NbSe3 (space group P21/m) / r2SCAN+rVV10 / 400–700 nm absorption cross section per volume of a sphere in water in the small-particle limit 6.9 μm²/μm³ / 700–1350 nm absorption cross section per volume of a sphere in water in the small-particle limit 3.3 μm²/μm³
cobalt phosphosulfide (CoPS) (space group Pca21, no. 29) / r2SCAN meta-GGA / splitting of the top two valence bands 0.07 eV